First-principles data

HSE gives VCr₃Rh₂₀ in Fmm2, orthorhombic a volume of 13.1 Å³ per atom.
r²SCAN predicts that Nb₂Si in I4/mcm, tetragonal has a volume of 16.3 Å³ per atom.
optB88-vdW gives a (001) thin film of SrMg₆La₅ (about 8 Å thick ({110} on the underlying cubic axes), with Lu for the outermost La) a theoretical band gap of 0.00 eV.
HSE predicts that substitutional germanium on the silicon site in AgCuZnSiTe₄ in I4̄, tetragonal (1 in 4) has a theoretical widest gap near the Fermi level of 0.685 eV and a theoretical gap between filled and empty levels of 0.685 eV.
BEEF-vdW gives a (112̄0)-oriented Sc₄GaGeC₂ surface in P6̄m2, hexagonal (4.9 Å film) a work function of 3.42 eV.
BEEF-vdW gives substitutional mercury on the zinc site in Rh₄NiZnIn₂ in P4/mmm, tetragonal (1 in 4) a density of states within about 0.4 eV of the Fermi level of 0.692 states/eV per atom, a spin polarisation near the Fermi level of -38.92 %, a net spin moment of the cell of 7.762 μB and a largest spin moment on one atom of 0.905 μB.
r²SCAN predicts that Cu substituting for Ni in Ta2NiAl3 in R-3m (1 in 4) has a density of states within about 0.4 eV of the Fermi level of 0.450 states/eV per atom.
HSEsol predicts that a (101)-oriented Fe₅Si surface in P4/mmm, tetragonal (10.6 Å film) has a net moment of 2.32 μB per atom.
BEEF-vdW predicts that a (100)-oriented MgLu₂Ge₂ surface in P4/mbm, tetragonal (10.6 Å film) has a work function of 3.37 eV.
optPBE-vdW predicts that a neutral missing hafnium atom in HfAgZn in P4/nmm, tetragonal (24-atom cell) has a density of states within about 0.4 eV of the Fermi level of 0.542 states/eV per atom.
HISS predicts that a (110)-oriented ScZr₅Zn₄ surface in P4/mmm, tetragonal (9.2 Å film) has a work function of 3.83 eV.
r2SCAN+D3(BJ)-ATM gives substitutional zinc on the bismuth site (6-fold site) in triclinic BiNbO₄ (1 in 4) a net spin moment of the cell of 1 μB and a largest spin moment on one atom of 0.199 μB.
HSE gives substitutional molybdenum on the manganese site in L12 MnNi₃ (1 in 8) (remark: doubtful: it includes the strain energy of another functional's geometry) a substitution energy of 0.94 eV.
HSE gives a (100)-oriented MgMo₂Si₂ surface in P4/mbm, tetragonal (9.9 Å film) a density of states within about 0.2 eV of the Fermi level of 0.475 states/eV per atom.
vdW-DF gives BaCa3Sr2Fe2O12 in P-4 (remark: doubtful: it includes the strain energy of another functional's geometry) an energy of mixing from Ba2SrFeO6 and Ca2SrFeO6 in the I4/m structure of 9.071 meV/atom.
DFT-LDA gives a neutral Ga interstitial in Zn2Cr3GaSe8 in R-3m (28-atom cell, from the pure elements) (remark: not the ground state; doubtful: it includes the strain energy of another functional's geometry) a defect formation energy of 1.01 eV.
r²SCAN predicts that ZrTi₂VS₈ in P1̄, triclinic has a density of states within about 0.4 eV of the Fermi level of 0.269 states/eV per atom, a spin polarisation near the Fermi level of 78.17 % and a largest spin moment on one atom of 1.214 μB.
r²SCAN predicts that substitutional nitrogen on the sulfur site in Cs₄SSe in R3̄m, rhombohedral (1 in 4) has a net spin moment of the cell of 1 μB.
r²SCAN predicts that a (001)-oriented TiNb₂Si₆ surface in C222, orthorhombic (13.1 Å film) has a surface energy of 2.36 J/m².
r2SCAN+D4 predicts that a (101)-oriented CaCu₄Zn₂ surface in I4/mmm, tetragonal (11.7 Å film) (remark: doubtful) has a density of states within about 0.2 eV of the Fermi level of 0.297 states/eV per atom.
mBEEF gives CsBrF in I4/mmm, tetragonal a theoretical band gap of 3.33 eV.
PET-MAD-S 1.6 (machine-learned potential) gives a neutral missing magnesium atom (14-fold site) in Mg₄Pd₃Au in R3̄m, rhombohedral (32-atom cell, from the pure elements) a defect formation energy of 2.18 eV.
GGA-PBEsol predicts that substitutional niobium on the zirconium site (site 1 of 2) in HfZr₃O₈ in C222, orthorhombic (1 in 12) (remark: doubtful: the moment doesn't fit the electron count, so bands are partly filled on this k-mesh) has a net spin moment of the cell of 0.778 μB and a largest spin moment on one atom of 0.371 μB.
HSEsol predicts that Ga₄As₂PBi in P4̄2m, tetragonal has a theoretical band gap of 0.40 eV.
DD-RSH-CAM predicts that substitutional antimony on the phosphorus site (next to 3 Al and 1 In) in In₅AlP₂As₄ in P3m1, trigonal (1 in 8) has a theoretical widest gap near the Fermi level of 0.827 eV and a theoretical gap between filled and empty levels of 0.827 eV.
r²SCAN gives Au₇Ag₂ in P3̄1m, trigonal a density of states within about 0.2 eV of the Fermi level of 0.250 states/eV per atom.
BLYP gives N substituting for C (next to 3 Ge and 1 Si) in Ge3SiC in Cm (1 in 6) a density of states within about 0.4 eV of the Fermi level of 0.107 states/eV per atom.
SevenNet-0 (machine-learned potential) predicts that a neutral missing sulfur atom (next to 3 La) in BaLa₂S₄ in Cmcm, orthorhombic (28-atom cell, from the pure elements) has a defect formation energy of 3.41 eV.
GGA-PBEsol predicts that Li₂B₂Se₃S in C2, monoclinic has a bulk modulus of 61 GPa.
HSE12s gives the (101) surface of Ti4VGe3 in I4/mcm (4.4 Å film) a density of states within about 0.2 eV of the Fermi level of 0.792 states/eV per atom.
GGA-PBEsol predicts that a (010) thin film of WSi₂C₃ (about 14 Å thick (on the ordered crystal's own axes), with Ge for the outermost C) has a density of states within about 0.2 eV of the Fermi level of 0.328 states/eV per atom.
MACE-MPA-0 (machine-learned potential) gives Ti₂Cr₂CN₃ in R3̄m, rhombohedral an elastic constant C44 of 181.8 GPa, a Poisson's ratio (Hill average) of 0.252, a longitudinal speed of sound in a polycrystal of 8.717 km/s, a transverse speed of sound in a polycrystal of 5.017 km/s and an elastic Debye temperature of 800.6 K.